Within MACE-MPA-0 (machine-learned potential), orthorhombic TaVCN in Imm2, No. 44 is found to have a bulk modulus of 308 GPa. cotunnite hafnium dioxide (+2.4% biaxial strain in the (001) plane) was studied in r2SCAN+SOC, where its total energy per atom referenced to zero strain equals 14.75 meV per atom and its mean in-plane stress (negative in compression) equals 9.448 GPa. Within hybrid DFT (HSE06), Cd3HgZn2Te6 in P3m1 (at 0.5 GPa) is found to have a minimum optical phonon frequency ω_min at the Γ point (imaginary modes negative) of 18.62 cm⁻¹. Within rev-vdW-DF2+SOC, orthorhombic NiPt2Cu in Pmmm, No. 47 is found to have a net magnetization of 0.3 μ_B/atom. cubic Ca4Au in Pm-3m, No. 221 was studied in hybrid DFT (HSE06), where its ΔH_f equals -0.3 eV/atom. orthorhombic Rh3In4 in Cmmm, No. 65 was studied in hybrid DFT (HSE06), where its theoretical band gap equals 0.0 eV. monoclinic Li2Sc2Se3Te in C2, No. 5 was studied in DFT (r2SCAN), where its theoretical E_g (direct) equals 2.605 eV. triclinic W2SSe3 in P-1, No. 2 was studied in rVV10, where its volume per atom equals 21 Å³/atom. CoPt3 in Pm-3m (+3.6% shear strain between [110] and [001]) was studied in MEAM (force field) (remark: without LO-TO splitting), where its highest Γ-point phonon frequency equals 217 cm⁻¹. trigonal InAl3N2As2 in P3m1, No. 156 (+3.6% shear strain between [1-100] and [11-20]) was studied in DFT (PBEsol), where its minimum optical phonon frequency ω_min at the Γ point (imaginary modes negative) equals 49.87 cm⁻¹. orthorhombic elemental fluorine in Fmmm, No. 69 (at 2 GPa) was studied in vdW-DF3-opt2, where its minimum optical phonon frequency ω_min at the Γ point (imaginary modes negative) equals -63.58 cm⁻¹. Within MACE-MPA-0 (machine-learned potential), monoclinic Mg4S2SeTe in Cm, No. 8 is found to have a bulk modulus of 45 GPa.